r²SCAN predicts that TaRhGe (Pnma, No. 62) has a volume of 15.2 Å³/atom. r²SCAN gives Ni4Ta2O9 (P-3c1, No. 165) a density of 7.83 g/cm³, an energy above competing phases of 19 meV/atom and a cohesive energy of 6.07 eV/atom. r²SCAN predicts that a (110) slab of Pd6Ag2S (Fm-3m, No. 225) has a work function of 4.71 eV. r²SCAN predicts that garnet Li3Nd3Te2O12 has a formation energy of -2.51 eV/atom. Experimentally, W (Im-3m) has a mean surface energy of 2.8 J/m² (crystal-vapor). r²SCAN gives a (211) slab of body-centered cubic W a surface energy of 3.73 J/m2. HSEsol gives In7V8WO32 (C2/m, No. 12) a computed band gap of 1.23 eV. r2SCAN+rVV10 gives ScAl3N4 (Pm) a density of 3.35 g/cm³, an energy above competing phases of 148 meV/atom and a cohesive energy of 6.00 eV/atom. r²SCAN gives a (11-23) slab of La2In (P-6m2, No. 187) a surface energy of 0.86 J/m2. r2SCAN+rVV10 predicts that Cu2GeTe2Se (Imm2, No. 44) has a volume of 24.6 Å³/atom. r²SCAN gives TaRu4Zn3 (P4/mmm, No. 123) (non-spin-polarized) a shear modulus of 89.3 GPa and a Young's modulus of 237 GPa. r²SCAN gives CaLaAlO4 (P2_12_12_1, No. 19) a volume of 14.8 Å³/atom. GGA-PBEsol gives Hf2Ge (I4/mcm, No. 140) a mean energy of a set of vacancies of 3.26 eV. Experiment gives LiAlSiO4 (α-eucryptite) a density of 2.67 g/cm³. r²SCAN gives gamma-eucryptite (LiAlSiO4) (Pc, No. 7) a density of 2.60 g/cm³, an energy above competing phases of 29 meV/atom and a cohesive energy of 6.04 eV/atom. r²SCAN predicts that CaAg2Al3 (P6/mmm, No. 191) has a formation energy of -0.30 eV/atom. RPBE gives the (210) surface of MnPd2 (Pnma) an adsorption energy of H by RPBE of -0.31 eV, an adsorption energy of N by RPBE of 0.52 eV and an adsorption energy of H less that of N by RPBE of -0.823 eV. r²SCAN gives a (101) slab of Nb3Mo (P4/mmm, No. 123) a surface energy of 2.66 J/m2.